Simulation summary

When a two-dimensional (2D) nanosheet of SnPtSe2S2 is calculated with TPSS (remark: doubtful: it includes the strain energy of another functional's geometry), the E_mix (reference: SnPtS4 and SnPtSe4 sheets of the same type) is 21.28 meV per atom.

We ran PBEsol on a two-dimensional (2D) nanosheet of Sn2Pt2Se5S3 (remark: doubtful: it includes the strain energy of another functional's geometry) and found that its E_mix (reference: SnPtS4 and SnPtSe4 sheets of the same type) is 15.54 meV per atom.